Q: What does r2SCAN+rVV10 give for the reaction Cl* → Cl(g) (desorption of a radical) at a surface Si atom on otherwise H-covered cubic SiC(001)-2×1 (3C polytype) (a neighbouring Si bears H, 1.52 nm² cell)?
A: The Cl–Si bond length before bond breaking is 2.08 Å.